DFT results

crystal; theory; remark; result
P substituting for Te in free-standing monolayer 2H-WTe₂; rev-vdW-DF2; -; most stable charge with Fermi level in mid gap -1 e
Nb substituting for Mo in free-standing monolayer 2H-MoTe₂; rev-vdW-DF2; -; most stable charge with Fermi level in mid gap -1 e
substitutional C on the Se site of freestanding single-layer Janus MoSSe (2H phase); dielectric-dependent range-separated hybrid r2SCAN; a charge is only barely stable; "most stable charge with Fermi level in mid gap 0.00 e; highest stable charge 1 e; lowest stable charge -1 e"
Sc on W's site in free-standing monolayer 2H-WS2; rev-vdW-DF2; a further charge may be stable; most stable charge with Fermi level in mid gap -1 e
P adatom on a freestanding h-BN monolayer; HSE06; -; "most stable charge with Fermi level in mid gap 0.00 e; highest stable charge 1 e; lowest stable charge -1 e"
OH on S's site in free-standing monolayer 2H-MoS2; dielectric-dependent range-separated hybrid r2SCAN; a charge is only barely stable; "most stable charge with Fermi level in mid gap 1 e; highest stable charge 1 e; lowest stable charge -1 e"
Rh substitutional at the Pt site of freestanding single-layer 1T-PtSe₂; rev-vdW-DF2; -; most stable charge with Fermi level in mid gap -1 e
free-standing BiOCl monolayer with O at the Cl site; r2SCAN+rVV10; -; most stable charge with Fermi level in mid gap -1 e
P substituting for Se in free-standing monolayer 2H-WSe₂; r2SCAN+rVV10; -; most stable charge with Fermi level in mid gap -1 e
V_Hf in free-standing monolayer 1T-HfSe₂; r2SCAN+rVV10; -; most stable charge with Fermi level in mid gap 0.00 e
Si substitutional at the S site of freestanding single-layer 1T-HfS₂; HSE06; "a further charge may be stable; a charge is only barely stable"; "most stable charge with Fermi level in mid gap 2 e; highest stable charge 2 e; lowest stable charge -2 e"
S vacancy in freestanding monolayer GaS; dielectric-dependent range-separated hybrid r2SCAN; -; "most stable charge with Fermi level in mid gap 0.00 e; highest stable charge 2 e; lowest stable charge -2 e"
Ti adatom defect in free-standing monolayer MoSe₂ (2H phase); rev-vdW-DF2; -; most stable charge with Fermi level in mid gap 0.00 e
Br substitutional at the S site of freestanding single-layer 1T-ZrS₂; r2SCAN+rVV10; -; most stable charge with Fermi level in mid gap 1 e
Sn_S in a penta-PdS₂ single layer without substrate; rev-vdW-DF2; -; most stable charge with Fermi level in mid gap 0.00 e
free-standing WSi₂N₄ monolayer with N at the Si site; dielectric-dependent range-separated hybrid r2SCAN; a further charge may be stable; "most stable charge with Fermi level in mid gap -1 e; highest stable charge 0.00 e; lowest stable charge -2 e"
Sb adatom defect in free-standing monolayer phosphorene; rev-vdW-DF2; -; most stable charge with Fermi level in mid gap 0.00 e
zinc substituting for germanium in a free-standing black-phosphorus-like puckered GeSe monolayer; HSE06; a charge is only barely stable; "most stable charge with Fermi level in mid gap 0.00 e; highest stable charge 0.00 e; lowest stable charge -1 e"
1T-SnS₂ (monolayer, free-standing), defect: Cu adatom; r2SCAN+rVV10; -; most stable charge with Fermi level in mid gap 1 e
O_S (inner site) in free-standing monolayer TiS₃; r2SCAN+rVV10; -; most stable charge with Fermi level in mid gap 0.00 e
S on Se's site in free-standing monolayer WSSe (Janus 2H); rev-vdW-DF2; -; most stable charge with Fermi level in mid gap 0.00 e
Se vacancy in freestanding monolayer InSe; dielectric-dependent range-separated hybrid r2SCAN; -; "most stable charge with Fermi level in mid gap 0.00 e; highest stable charge 2 e; lowest stable charge -1 e"
single C-for-Cl substitution in a free-standing monolayer of beta-ZrNCl; dielectric-dependent range-separated hybrid r2SCAN; a further charge may be stable; "most stable charge with Fermi level in mid gap 1 e; highest stable charge 2 e; lowest stable charge -1 e"
Te-site substitutional CH in a single layer of GaTe in vacuum; r2SCAN+rVV10; -; most stable charge with Fermi level in mid gap -1 e